Computed values

At the DFT-r2SCAN level, a Ce2NiGa10(001) slab (I4/mmm) shows an electron work function of 4.20 eV.
At the DFT-r2SCAN level, a ZrPt8(110) slab (I4/mmm) shows an electron work function of 5.39 eV.
At the r2SCAN+rVV10 level, a Hf5Co2Te2(001) slab (Cmcm) (nonmagnetic calculation) shows an electron work function of 3.92 eV.
At the DFT-r2SCAN level, a Ti4O5(130) slab (I4/m) shows an electron work function of 2.16 eV.
At the DFT-r2SCAN level, a Hf2S3(001) slab (C2/m) shows an electron work function of 3.14 eV.
According to DFT-r2SCAN, an YPd2Ge(111) slab (Pnma) has an electron work function of 3.84 eV.
At the DFT-r2SCAN level, a HfTiSb(210) slab (Pnma) shows an electron work function of 3.88 eV.
According to DFT-r2SCAN, a CaZnBi2(101) slab (P4/nmm) has an electron work function of 4.13 eV.